First-principles data

[transition-state theory on r2SCAN+rVV10] pristine TiN(100), reaction [C3H7O]* + MoO2Cl2 → Cl* + [C3H7O]MoO2Cl at a full inhibitor layer of isopropanol (bound by iPrOH → C3H7O* + ½ H2; 5.0 per nm²), surface cell area 1.78 nm², p = 10 Pa (remark: not checked against measurements; from a constrained structure, not a true saddle; in the adsorbed product the ligand only bridges to the surface; the products lie above the transition state; the top may be a constrained point on the way into the layer; with estimated vibrations): log10 of the backward rate constant (s⁻¹) at 400 °C = 11.5
[rev-vdW-DF2//r2SCAN+rVV10] bare Ru(0001), reaction [C5H14NSi]* + Ru(acac)3 → acac* + [C5H14NSi]Ru(acac)2* (Ru(acac)3 = tris(acetylacetonato)ruthenium) at a full inhibitor layer of (dimethylamino)trimethylsilane (bound by SiMe3(NMe2) → SiC5H14N* + ½ H2; 1.9 per nm²), 1.57 nm² cell (remark: not checked against measurements; from a constrained structure, not a true saddle): E_TS relative to the separated reactants = 3.20 eV, ΔE‡ (from the adsorbed state) = 4.04 eV